{"formula": "orthorhombic LuSc6AlN8 (lutetium scandium aluminum nitride)", "sg": "Pmm2, No. 25", "xc": "MACE-MPA-0 (machine-learned potential)", "formation enthalpy [eV/atom]": -1.8}